* hexagonal TiZnGa (space group P$\bar{6}$m2): PET-OMat-S (machine-learned potential) elastic tensor component C$_{44}$ 88.15 GPa, ν$_{H}$ 0.220, polycrystalline longitudinal sound velocity 5.644 km s⁻¹, polycrystalline transverse sound velocity 3.381 km s⁻¹, elastic Debye temperature θ$_{D}$ 446.6 K
* gamma-molybdenum monocarbide (space group P$\bar{6}$m2), nitrogen-on-carbon substitution, 1 in every 18 substituted: MS-PBEl mean density of states in a window of roughly ±0.4 eV centred on E$_{F}$ 0.194 states/eV per atom
* hexagonal La$_{6}$InPbGe (space group P$\bar{6}$): mBEEF mean density of states in a window of roughly ±0.4 eV centred on E$_{F}$ 1.146 states/eV per atom
* orthorhombic Co$_{3}$Pt$_{3}$Ni$_{2}$ (space group Immm), (100)-oriented surface, 9.1 Å thin film: DFT-r2SCAN work function Φ 4.86 eV
* orthorhombic Mg$_{2}$Ir$_{2}$Al (space group Immm): PET-MAD-S 1.6 (machine-learned potential) modulus of rigidity (Hill average) 49.82 GPa, aggregate Young's modulus Y (VRH) 130.2 GPa, ν$_{H}$ 0.306, polycrystalline longitudinal sound velocity 4.442 km s⁻¹, polycrystalline transverse sound velocity 2.347 km s⁻¹, elastic Debye temperature θ$_{D}$ 304.5 K
* rhombohedral Cm$_{3}$CdO$_{4}$ (space group R$\bar{3}$m): DFT-HSE06 largest on-site spin moment 6.539 μB
* orthorhombic ordered AlP$_{0.5}$As$_{0.25}$Sb$_{0.25}$ (space group Amm2), neutral vacancy on the phosphorus sublattice, 48-atom simulation cell: HLE17 (remark: doubtful) computed largest energy gap near the Fermi level 0.505 eV
* monoclinic Mg$_{9}$La$_{16}$Y$_{2}$ (space group C2/m), closely spaced impurity pair: r²SCAN+SOC (remark: doubtful: it includes the strain energy of another functional's geometry) defect–defect interaction energy (negative if attractive) -0.008 eV
* monoclinic Au$_{3}$Cu$_{2}$ (space group C2/m), (001)-oriented surface, 8.9 Å thin film: DFT-HSE06 (remark: doubtful: the k-mesh, or the interpolation on it, may be too coarse) work function Φ 4.79 eV
* tetragonal CaPt$_{4}$P$_{2}$ (space group P4$_{2}$/mnm): v2-sregTM mean density of states in a window of roughly ±0.4 eV centred on E$_{F}$ 0.459 states/eV per atom
* LiBiF4 (space group I41/a), (101) surface, 9.6 Å film: DFT (LDA) electron affinity χ 2.16 eV
* orthorhombic ordered Mg$_{0.5}$Hg$_{0.5}$S (space group Pmc2$_{1}$): DFT-PBEsol volume per atom 23.9 Å³ per atom